First-principles data

| compound | symmetry | method | result |
|---|---|---|---|
| tetragonal intermetallic AgGa₈Al₅ | I4̄ | r2SCAN | mean Ag Bader volume 21.3 Å³; mean Ga Bader volume 21.0 Å³; mean Al Bader volume 13.3 Å³ |
| VPtAl2 | P4/mmm | r2SCAN | mean V Bader volume 12.6 Å³; mean Pt Bader volume 27.7 Å³; mean Al Bader volume 8.8 Å³ |
| orthorhombic intermetallic Ca₄PdAg₃ | Pmm2 | r2SCAN | mean Ca Bader volume 15.8 Å³; mean Pd Bader volume 35.8 Å³; mean Ag Bader volume 36.0 Å³ |
| full-Heusler Na₂TlSb | - | r2SCAN+rVV10 | mean Na Bader volume 9.6 Å³; mean Tl Bader volume 35.5 Å³; mean Sb Bader volume 50.3 Å³ |